Simulation summary

## Ag1 H6 Ir1 K1 Na1 (space group F-43m)
r2SCAN+D3(BJ) results
remark: doubtful: the cell and its end members may not have kept one structure
energy of mixing from K2NaIrH6 and Ag2NaIrH6 in the Fm-3m structure: 12.98 meV/atom